Calculated properties

Within r2SCAN+rVV10, a surface O atom (bonded to H and Al, and to Si of the adsorbate; 0.2 Å below the adsorbate-free surface's top heavy atom) beside intact adsorbed SiF4 on amorphous Al2O3 with 7.2 OH per nm² (coverage 0.90 per nm²) (remark: one small patch, and a learned potential made the glass; the surface is metastable, as it has a lower form; a bond of the surface opens) is found to have a bond length O-H of 0.97 Å, a bond length O-Al of 1.89 Å and a bond length O-Si (to the adsorbate) of 1.75 Å.